Computed values

Task: estimate the r2SCAN result for tetragonal BaSrCu2S2F2 in P4mm, No. 99.
Answer: frequency of the strongest IR mode 152 cm-1, maximum IR mode intensity 819 km/mol, total infrared absorption intensity 2174 km/mol and maximum polar-mode LO frequency ωLO 387 cm-1

Q: What does r2SCAN+rVV10 and r2SCAN give for orthorhombic NaInBr4 in P212121, No. 19?
A: The frequency of the strongest IR mode is 229 cm-1, the maximum IR mode intensity is 73.9 km/mol, the total infrared absorption intensity is 543 km/mol and the maximum polar-mode LO frequency ωLO is 249 cm-1.

Q: What does r2SCAN give for monoclinic RbAu(IO3)4 in C2, No. 5?
A: The frequency of the strongest IR mode is 641 cm-1, the maximum IR mode intensity is 1970 km/mol, the total infrared absorption intensity is 9619 km/mol and the maximum polar-mode LO frequency ωLO is 830 cm-1.

Task: estimate the r2SCAN result for cubic Ba2TbSbO6 in Fm-3m, No. 225.
Answer: frequency of the strongest IR mode 616 cm-1, maximum IR mode intensity 3146 km/mol, total infrared absorption intensity 8279 km/mol and maximum polar-mode LO frequency ωLO 713 cm-1

Task: estimate the r2SCAN+rVV10 and r2SCAN result for monoclinic SbP5 in Cm, No. 8.
Answer: frequency of the strongest IR mode 295 cm-1, maximum IR mode intensity 78.5 km/mol, total infrared absorption intensity 178 km/mol and maximum polar-mode LO frequency ωLO 458 cm-1

Q: What does r2SCAN give for orthorhombic Mg3HgO4 in Pmn21, No. 31?
A: The frequency of the strongest IR mode is 402 cm-1, the maximum IR mode intensity is 521 km/mol, the total infrared absorption intensity is 4362 km/mol and the maximum polar-mode LO frequency ωLO is 662 cm-1.

Task: estimate the r2SCAN+rVV10 and HSE06 result for monoclinic CuAuF5 in C2/c, No. 15.
Answer: frequency of the strongest IR mode 577 cm-1, maximum IR mode intensity 333 km/mol, total infrared absorption intensity 1282 km/mol and maximum polar-mode LO frequency ωLO 641 cm-1

Q: What does r2SCAN give for LiLa2TaO6 in P21/c?
A: The frequency of the strongest IR mode is 271 cm-1, the maximum IR mode intensity is 1229 km/mol, the total infrared absorption intensity is 10028 km/mol and the maximum polar-mode LO frequency ωLO is 658 cm-1.

Task: estimate the r2SCAN+U and HSE06 result for Ca2MnF6 in P42/mnm.
Answer: frequency of the strongest IR mode 358 cm-1, maximum IR mode intensity 1001 km/mol, total infrared absorption intensity 2417 km/mol and maximum polar-mode LO frequency ωLO 504 cm-1

Task: estimate the r2SCAN result for margarosanite (Ca2PbSi3O9).
Answer: frequency of the strongest IR mode 950 cm-1, maximum IR mode intensity 1240 km/mol, total infrared absorption intensity 10409 km/mol and maximum polar-mode LO frequency ωLO 1072 cm-1

Q: What does r2SCAN give for orthorhombic BaYCuO3 in Cmcm, No. 63?
A: The frequency of the strongest IR mode is 246 cm-1, the maximum IR mode intensity is 1000 km/mol, the total infrared absorption intensity is 3739 km/mol and the maximum polar-mode LO frequency ωLO is 720 cm-1.

Q: What does r2SCAN give for triclinic BaTi6O13 in P-1, No. 2?
A: The frequency of the strongest IR mode is 216 cm-1, the maximum IR mode intensity is 2295 km/mol, the total infrared absorption intensity is 36390 km/mol and the maximum polar-mode LO frequency ωLO is 864 cm-1.

Task: estimate the r2SCAN result for monoclinic PtSnO4 in P2/m, No. 10.
Answer: frequency of the strongest IR mode 592 cm-1, maximum IR mode intensity 1671 km/mol, total infrared absorption intensity 4175 km/mol and maximum polar-mode LO frequency ωLO 748 cm-1

Q: What does r2SCAN and HSE06 give for scheelite GdTaO4?
A: The frequency of the strongest IR mode is 643 cm-1, the maximum IR mode intensity is 2658 km/mol, the total infrared absorption intensity is 5645 km/mol and the maximum polar-mode LO frequency ωLO is 820 cm-1.

Q: What does r2SCAN+U and HSE06 give for triclinic Bi2MnInO6 in P1, No. 1?
A: The frequency of the strongest IR mode is 306 cm-1, the maximum IR mode intensity is 1208 km/mol, the total infrared absorption intensity is 9473 km/mol and the maximum polar-mode LO frequency ωLO is 662 cm-1.

Q: What does r2SCAN+U and HSE06 give for triclinic CaSc2MoO6 in P1, No. 1?
A: The frequency of the strongest IR mode is 439 cm-1, the maximum IR mode intensity is 1866 km/mol, the total infrared absorption intensity is 10739 km/mol and the maximum polar-mode LO frequency ωLO is 736 cm-1.

Q: What does r2SCAN and HSE06 give for PdGaF6 in P-1?
A: The frequency of the strongest IR mode is 534 cm-1, the maximum IR mode intensity is 644 km/mol, the total infrared absorption intensity is 2443 km/mol and the maximum polar-mode LO frequency ωLO is 652 cm-1.

Q: What does PBEsol+U give for cubic Nd2Ru2O7 in Fd-3m, No. 227?
A: The frequency of the strongest IR mode is 525 cm-1, the maximum IR mode intensity is 5516 km/mol, the total infrared absorption intensity is 11980 km/mol and the maximum polar-mode LO frequency ωLO is 652 cm-1.

Q: What does r2SCAN and HSE06 give for monoclinic BaCu(SeO3)2 in P21/c, No. 14?
A: The frequency of the strongest IR mode is 671 cm-1, the maximum IR mode intensity is 913 km/mol, the total infrared absorption intensity is 4349 km/mol and the maximum polar-mode LO frequency ωLO is 851 cm-1.

Task: estimate the r2SCAN result for Ca2MgTeO6 in C2/m.
Answer: frequency of the strongest IR mode 682 cm-1, maximum IR mode intensity 747 km/mol, total infrared absorption intensity 6577 km/mol and maximum polar-mode LO frequency ωLO 794 cm-1

Q: What does r2SCAN+rVV10 and r2SCAN give for orthorhombic C2H8B2F6LiNO in Cmcm, No. 63?
A: The frequency of the strongest IR mode is 913 cm-1, the maximum IR mode intensity is 904 km/mol, the total infrared absorption intensity is 6333 km/mol and the maximum polar-mode LO frequency ωLO is 3725 cm-1.

Task: estimate the r2SCAN+rVV10 and r2SCAN result for rhombohedral Ba4CaS5 in R-3m, No. 166.
Answer: frequency of the strongest IR mode 160 cm-1, maximum IR mode intensity 1904 km/mol, total infrared absorption intensity 3912 km/mol and maximum polar-mode LO frequency ωLO 287 cm-1

Q: What does r2SCAN give for monoclinic KHoP4O12 in C2/c, No. 15?
A: The frequency of the strongest IR mode is 1013 cm-1, the maximum IR mode intensity is 1984 km/mol, the total infrared absorption intensity is 12803 km/mol and the maximum polar-mode LO frequency ωLO is 1358 cm-1.

Task: estimate the r2SCAN+rVV10 and r2SCAN result for tetragonal HgCd3Te4 in I-42m, No. 121.
Answer: frequency of the strongest IR mode 132 cm-1, maximum IR mode intensity 454 km/mol, total infrared absorption intensity 1029 km/mol and maximum polar-mode LO frequency ωLO 162 cm-1